V_In near the Al₂O₃/In₀.₅Ga₀.₅As(001) interface (As-terminated In₀.₅Ga₀.₅As), In₀.₅Ga₀.₅As side of interface 2, 2.3 Å in, lower (001) face of In₀.₅Ga₀.₅As with As termination against Al₂O₃, 4 As first neighbours by HISS (remark: one site in one model; one charge is only metastable; includes a wider rearrangement of the stack; the same calculation in HSE06 missed its lab check) => energy of the -2/-3 transition level relative to the valence-band edge of In₀.₅Ga₀.₅As 1.56 eV